DFT results

## orthorhombic BiInMg (Pnma), (001) surface, film thickness 12.8 Å
r²SCAN results
specific surface energy: 0.52 J/m^2

## tetragonal Ag$_2$NaCl$_3$ (I4/mmm), (100) surface, film thickness 3.9 Å
GGA-PBEsol results
calculated bandgap: 2.19 eV

## hexagonal PtCoFe (P$\bar{6}$m2), (11$\bar{2}$0) surface, film thickness 8.2 Å
r²SCAN results
avg. NN distance r$_{NN}$: 2.449 Å
extent of the slab's atomic coordinates along the surface normal: 6.250 Å
shortest interatomic distance: 2.355 Å

## orthorhombic Na$_8$Rb$_2$Cs$_2$AsP$_3$ (Fmm2)
r²SCAN results
electron band mass: 0.15 m₀

## rhombohedral MoZr$_2$Hf$_2$C$_5$ (R3m), neutral carbon vacancy (V$_{\mathrm{C}}$) (site 1 of 5), supercell size: 30 atoms, reference: pure elements
r2SCAN+SOC results
remark: doubtful: it includes the strain energy of another functional's geometry
E$_{form}$: 1.26 eV

## orthorhombic NiRhNb (Amm2)
HSE results
N(E) within ~0.4 eV of E$_F$: 0.404 states/eV per atom

## AuCu2GaTe4 (I-42m)
r²SCAN results
N(E) within ~0.4 eV of E$_F$: 0.525 states/eV per atom

## hexagonal Ni$_3$Ti$_3$Ge$_2$Si (P$\bar{6}$2m), (10$\bar{1}$0) surface, film thickness 21.3 Å
HSE12s results
calculated bandgap: 0.00 eV